{"compound": "amorphous oxide of Ga and Zn in the atomic ratio 1:1", "system": "Zn atom (neighbours O at 1.90, 1.91 and 1.94 Å; nearest metal Zn at 2.83 Å), defect-free, quenched sample 5", "method": "r2SCAN ΔSCF", "remark": "not checked against measurements; a learned potential made the glass", "core-level Zn 2p binding-energy shift (relative to its element's mean in the defect-free film) [eV]": 0.71}
{"compound": "2×1 reconstructed Si₀.₅Ge₀.₅(100) surface, each dimer atom bearing one H, with O added at a density of 3.3 per square nanometre", "system": "recoil ejection of SiH from the surface, kick along the outward normal to the group SiH as a whole, which has 1 Si-Ge and 2 Si-O bonds to the surface and whose Si lies 1.36 Å below the highest atom, 1.22 nm² cell at 0 K", "method": "RPBE on r2SCAN geometries", "remark": "not checked against measurements", "frozen-atom removal energy (to take neutral SiH far away with every atom frozen) [eV]": 9.42}
{"compound": "bimolecular gas-phase exchange Ti(CH₃)₃I + Al(CH₃)₃ → Ti(CH₃)₄ + Al(CH₃)₂I", "method": "collision-limit rate theory on PBE0-D3(BJ)//ωB97X-D3(BJ)", "remark": "not checked against measurements; no saddle was found, and the real rate may be far lower", "log10 of an upper bound on the rate constant in cm³ molecule⁻¹ s⁻¹ (100 °C, high-pressure limit)": -13.4, "log10 of an upper bound on the rate constant in cm³ molecule⁻¹ s⁻¹ (200 °C, high-pressure limit)": -12.5, "log10 of an upper bound on the rate constant in cm³ molecule⁻¹ s⁻¹ (300 °C, high-pressure limit)": -11.9, "log10 of an upper bound on the rate constant in cm³ molecule⁻¹ s⁻¹ (400 °C, high-pressure limit)": -11.5}
{"compound": "monoclinic ZrO2", "space_group": "P21/c", "system": "La on Zr's site next to Nb on Zr's site, charge -1, spin 1/2, about C1 symmetry, nucleus: O with 3 Zr at 2.08 to 2.35 Å, 1 Nb at 2.25 Å and 1 O at 2.39 Å, 2.25 Å from the atom with the most spin", "method": "r2SCAN on HSE06 geometries", "remark": "the sign means little, as η is near 1", "quadrupole coupling eQVzz/h of ¹⁷O [MHz]": -1.34}
{"compound": "AlN", "system": "defect pair of Ti at the Al position and a H interstitial, charge -1, spin 1/2, about Cs symmetry, nucleus: Ti with 1 H at 1.73 Å and 4 N at 1.99 to 2.13 Å, part of the defect and with the most spin", "method": "PBEsol on HSE06 geometries", "remark": "transition-metal guests' couplings missed their lab check; the orbital term is left out, and may be large", "axial ⁴⁷Ti hyperfine coupling b (A∥ = a + 2b) [MHz]": -12.0}
{"compound": "surface reaction N(CH₃)₂(a) → CH₃NCH₂(a) + H(a) on the Si termination of Mo₃Si(110) in the presence of 11.8 preadsorbed Si atoms per nm²", "system": "1.35 nm² cell", "method": "rev-vdW-DF2", "remark": "not checked against measurements; the surface itself rearranges", "reaction energy (each species adsorbed separately) [eV]": 0.06}
{"compound": "amorphous In-Zn oxide (In:Zn = 2:1)", "system": "O atom (bonded to 4 In at 2.13 to 2.26 Å), defect-free, quenched sample 3", "method": "r2SCAN with semicore states", "remark": "such values missed their lab check; a learned potential made the glass", "quadrupole coupling C_Q of ¹⁷O [MHz]": -2.98}
{"compound": "clean (100) surface of MgO", "system": "one impact of a neutral 50 eV Ar atom, incident along the normal, on a line that passes 1.09 Å from O at the top and 1.11 Å from Mg at the top, slab at 0 K, at the moment of the greatest force on the projectile", "method": "r2SCAN+rVV10 on r2SCAN geometries", "remark": "not checked against measurements; one trajectory, not a mean", "potential energy (relative to the slab at rest and the projectile far away) [eV]": 19.25}
{"compound": "α-cristobalite SiO2(101) with 4.9 single silanols per nm²", "system": "band of the O-H stretch of hydrogen-bonded OH bonded to Si (one mode per cell) at the reacting site before the step Hf-O-H* + Ti(OMe)4 → Hf-O-Ti(OMe)3* + MeOH (earlier: HfCl4 binds at O-H and loses Cl as HCl, then H2O replaces the grafted group's Cl with OH, releasing HCl (three times)), 1.6 nm² cell", "method": "r2SCAN+rVV10", "mean length of the stretching bonds [Å]": 0.982, "Cartesian force constant between the bond's two atoms (along the bond) [eV/Å²]": 39.9, "hydrogen-bond length from H to O [Å]": 1.77}
{"compound": "Ga₂O₃ (amorphous)", "system": "Ga atom (neighbours O at 1.81, 1.85, 1.87 and 1.88 Å; nearest metal Ga at 2.81 Å; 2.11 Å from the defect) at an O vacancy (charge +2; the missing O was bonded to 3 Ga; nearest metals Ga at 2.1 Å, Ga at 2.2 Å, Ga at 3.0 Å, Ga at 3.1 Å and Ga at 3.3 Å)", "method": "r2SCAN ΔSCF", "remark": "not checked against measurements; a learned potential made the glass; without the cell's charged background, about 0.2 eV higher per unit of positive charge", "core-level Ga 2p binding-energy shift (relative to its element's mean in the defect-free film) [eV]": 0.63}
{"compound": "the intermediate in the aqueous oxidation of the Si-Si bond of SiH3-SiH3 (a cluster model of silicon) by HO2⁻", "system": "1 further explicit water, etchant at 1 mol/L, multistep oxidation; at this point: with the bond whole", "method": "B3LYP-D4/C-PCM", "Si-Si distance (bond to the leaving group) [Å]": 2.351}
{"compound": "hydroxyl-terminated α-Al₂O₃(0001), 15.3 bridging OH per nm²", "system": "reaction O-H* + O-TaCl4* → (O)2TaCl3* + HCl (later ligand exchange; following O-H* + TaCl5 → O-TaCl4* + HCl; the grafted Ta is bonded to one O and two OH of the surface), 1.37 nm² cell", "method": "ωB97M-V//r2SCAN+rVV10", "remark": "r2SCAN+rVV10 missed its lab check on barriers; a higher saddle may lie on the way", "activation barrier [eV]": 0.76, "reverse barrier (from the adsorbed products) [eV]": 0.31, "overall barrier (largest rise from any state to a later one, desorption included) [eV]": 0.79}